Calculated properties

Compound  Space group  Case  Functional  Remark  Result
alpha-quartz SiO2  -  C_Si-Ga_Si pair, lowest-energy configuration for each charge state  HSE06  the supercell may bias an open shell's anisotropy; not checked against measurements  ΔE^f (q = 0, hydrostatic, ΔV/V_0 = -1.5%) -1 meV; ΔE^f (q = 0, hydrostatic, ΔV/V_0 = +1.5%) 5 meV; change in defect formation energy at -2% biaxial strain in the (001) plane for charge state 0 -22 meV; change in defect formation energy at +2% biaxial strain in the (001) plane for charge state 0 27 meV; formation energy at -1% strain under [100] uniaxial stress relative to the unstrained crystal, charge state 0, energetically most favourable orientation -76 meV; formation energy at +1% strain under [100] uniaxial stress relative to the unstrained crystal, charge state 0, energetically most favourable orientation -40 meV
corundum (Al2O3)  -  Ca_Al-Mg_Al pair, lowest-energy configuration for each charge state  HSE06  not checked against measurements  ΔE^f (q = 0, hydrostatic, ΔV/V_0 = -1.5%) 438 meV; ΔE^f (q = 0, hydrostatic, ΔV/V_0 = +1.5%) -440 meV; change in defect formation energy at -2% biaxial strain in the (001) plane for charge state 0 941 meV; change in defect formation energy at +2% biaxial strain in the (001) plane for charge state 0 -985 meV; formation energy at -1% strain under [100] uniaxial stress relative to the unstrained crystal, charge state 0, energetically most favourable orientation 118 meV; formation energy at +1% strain under [100] uniaxial stress relative to the unstrained crystal, charge state 0, energetically most favourable orientation -230 meV
monoclinic ZrO2  P2_1/c, monoclinic  Nb_Zr-Si_Zr pair, lowest-energy configuration for each charge state  HSE06  the supercell may bias an open shell's anisotropy; not checked against measurements  ΔE^f (q = 0, hydrostatic, ΔV/V_0 = -1.5%) -32 meV; ΔE^f (q = 0, hydrostatic, ΔV/V_0 = +1.5%) 30 meV; change in defect formation energy at -2% biaxial strain in the (001) plane for charge state 0 -388 meV; change in defect formation energy at +2% biaxial strain in the (001) plane for charge state 0 179 meV; change in defect formation energy at -1% strain under uniaxial stress along [100], charge state 0 29 meV; change in defect formation energy at +1% strain under uniaxial stress along [100], charge state 0 -34 meV
BN  F-43m  O on N's site next to Si on B's site, in its lowest form at each charge  HSE06  not checked against measurements  ΔE^f (q = 0, hydrostatic, ΔV/V_0 = -1.5%) 343 meV; ΔE^f (q = 0, hydrostatic, ΔV/V_0 = +1.5%) -336 meV; strain-induced change in formation energy of the defect in charge state 0, most favourable orientation, (001) biaxial strain of -2% 214 meV; strain-induced change in formation energy of the defect in charge state 0, most favourable orientation, (001) biaxial strain of +2% -921 meV; formation energy at -1% strain under [110] uniaxial stress relative to the unstrained crystal, charge state 0, energetically most favourable orientation -14 meV; formation energy at +1% strain under [110] uniaxial stress relative to the unstrained crystal, charge state 0, energetically most favourable orientation -312 meV